Simulation summary

At the PBEsol level, NbVN2 [Ama2] shows a formation energy of -1.3 eV per atom.
At the SevenNet-l3i5 (machine-learned potential) level, Al1 Bi1 O6 Pb2 [Fm-3m, no. 225] shows a formation energy of -1.4 eV per atom.
At the PBEsol level, ordered W0.5Mo0.5O3 [Fm-3m, no. 225] (ε_biax = +3% in the (001) plane, all other strains zero) shows a mean distance to the nearest neighbour of 1.894 Å, a shortest distance from O to its first shell of neighbours of 1.844 Å and a longest distance from O to its first shell of neighbours of 1.982 Å.
At the PBEsol level, Sc2OSeTe [P1] shows a density of states within about 0.4 eV of the Fermi level of 0.146 states/eV per atom and an energy relative to the R3m order of 5.366 meV/atom.
At the PET-OMAD-S (machine-learned potential) level, CsCl-type ZrRu ((001) biaxial strain, ε = -2.4%) shows an energy relative to the unstrained cell of 22.07 meV/atom and a mean in-plane stress, positive in tension of -8.770 GPa.
At the PBE level, B6 Co12 Ni9 Sm2 [Fm-3m, no. 225] shows a formation energy of -0.2 eV per atom.
According to PBE, C1 In2 K1 P1 [P4mm, no. 99] has a formation energy of 0.4 eV per atom.
At the PBE level, Ge11 Si1 [P3m1, no. 156] (+0.75% axial strain in the [11-20] direction) shows a lattice constant a of 4.042 Å, a lattice constant c of 19.98 Å, a density of 4.835 g/cm³, a mean distance to the nearest neighbour of 2.475 Å, a shortest distance from Si to its first shell of neighbours of 2.443 Å and a longest distance from Si to its first shell of neighbours of 2.469 Å.
According to PBEsol, ordered InP0.5Sb0.5 [R3m, no. 160] (at 3 GPa) has a volume of 28 Å³ per atom.
At the PBE+D3(BJ) level, Ga1 Se1 Te1 Tl1 [P3m1, no. 156] shows a density of 6.619 g/cm³, a mean distance to the nearest neighbour of 2.677 Å, a lattice constant a of 4.108 Å, a lattice constant c of 33.00 Å and a mean distance from the Tl site to its 4 nearest neighbours of 2.737 Å.
According to LDA, rock-salt ZrN [Fm-3m] has a bulk modulus of 280 GPa. In the lab, it shows a bulk modulus of 249 GPa (cubic rocksalt).
At the LDA level, Co6ZrSiGe5 [P6mm] (+3% biaxial strain in the (0001) plane) (remark: doubtful: the average over energy may be far from the value at the Fermi level itself, and can even change the other way) shows a density of states within about 0.4 eV of the Fermi level of 0.749 states/eV per atom.
According to PBE, La5 Sb3 [P63/mcm, no. 193] has a volume of 33 Å³ per atom.
According to r²SCAN, K2 Nb1 O6 V1 [Fm-3m, no. 225] has a volume of 12 Å³ per atom.
At the PBEsol level, Hf1 Mn1 O6 Sr2 [P4/mmm, no. 123] (+4.5% axial strain in the [100] direction) (remark: not the ground state) shows a calculated band gap of 0.0 eV.
According to EAM (force field), Fe1 Ni1 [R-3m, no. 166] has an energy relative to the CsCl type structure of 109.4 meV/atom.